DFT results

Within DFT-PBE, ZnHg$_5$S$_6$ [Pm] is found to have a calculated E$_{gap}$ of 0.00 eV.
2H-SiC [P63mc] (-1% biaxial strain in the (0001) plane) was studied in DFT-PBEsol, where its unit-cell parameter a equals 3.047 Å, its c equals 5.061 Å, its D$_{calc}$ equals 3.273 g/cc, its nearest-neighbor distance averaged over all atoms equals 1.870 Å, its shortest center-to-vertex distance in the Si coordination polyhedron equals 1.870 Å and its first-shell Si bond distance (max.) equals 1.895 Å. Measurements on unstrained SiC (2H (wurtzite), P63mc) find a = 3.08, c = 5.05 Å. Measurements on unstrained SiC (2H wurtzite, P63mc) find a density of 3.2 g/cm³ (single crystal, X-ray density, X-ray diffraction).
In3GaTe4 [I422] was studied in DFT-r2SCAN, where its average volume per atom equals 32.2 A^3/atom.
Within rSCAN, ordered Mg$_{0.75}$Zn$_{0.25}$O [Pm$\bar{3}$m] is found to have a calculated E$_{gap}$ of 3.02 eV.
Ti2Si3C5 [P3m1] (+1% uniaxial strain along [0001], other dimensions held) was studied in DFT-PBEsol, where its lowest ω$_{opt}$(Γ) (< 0 if imaginary) equals 84.58 cm-1.
Within DFT-r2SCAN, ZrTiO4 [C2/m] (+1.5% biaxial strain in the (010) plane, other dimensions held) is found to have a lowest ω$_{opt}$(Γ) (< 0 if imaginary) of 108.8 cm-1.
Within optB86b-vdW, ordered Ta$_{0.5}$Nb$_{0.5}$As$_{0.5}$P$_{0.5}$ [Imm2] (-3.6% (010) biaxial strain) is found to have an average volume per atom of 16.1 A^3/atom.
Within GFN1-xTB (tight binding), HfSi$_5$N$_8$ [Pm] is found to have a lowest ω$_{opt}$(Γ) (< 0 if imaginary) of 51.49 cm-1.
MnFe [P4/mmm] (uniaxial strain ε = +2.4% along [001]) was studied in DFT-PBEsol (remark: doubtful), where its average DOS within approximately ±0.2 eV of the Fermi level equals 1.487 states/eV per atom, its mean Fermi speed equals 3.268 10⁵ m/s, its E$_{strain}$ equals 5.202 meV/atom and its applied uniaxial stress (σ > 0 for tension) equals 6.898 GPa.
Ga$_5$AlP$_6$ [Pm] was studied in DFT-PBE, where its calculated E$_{gap}$ equals 1.59 eV.
Within MACE-MPA-0 (machine-learned potential), CGeSi$_{14}$ [P$\bar{4}$2m] is found to have a c$_{44}$ of 60.14 GPa.
Within vdW-DF-cx, Cs$_3$Cl$_2$Br [Immm] is found to have a Voigt–Reuss–Hill shear modulus of 6.34 GPa, a Hill Young's modulus E$_H$ of 16.54 GPa, a Hill-averaged Poisson ratio of 0.304, an aggregate compressional wave velocity V$_P$ of 2.541 km s⁻¹ and a polycrystalline shear wave velocity of 1.349 km s⁻¹.
Within DFT (LDA), ZnTe [F$\bar{4}$3m] (-1% (111) biaxial strain) is found to have a calculated lowest direct band-gap energy E$_{dir}$ of 1.368 eV. In experiments on unstrained ZnTe (F-43m), the band gap is 2.26 eV (298 K).
ordered W$_{0.5}$Mo$_{0.5}$Al$_5$ [P312] (uniaxial strain ε = -0.75% along [1$\bar{1}$00]) was studied in DFT-r2SCAN, where its calculated E$_{gap}$ equals 0.00 eV.
Within DFT-PBEsol, orthorhombic V₂WCN₂ [No. 38] (under biaxial strain of +4.5% in the (001) plane, other dimensions fixed) is found to have an average DOS within approximately ±0.2 eV of the Fermi level of 0.119 states/eV per atom, an E$_{strain}$ of 97.53 meV/atom and an average in-plane normal stress (+ tensile, − compressive) of 34.36 GPa.
Within DFT-PBEsol, Hf$_5$TaN$_6$ [P2/m] is found to have a ΔE$_f$ of -1.84 eV/atom.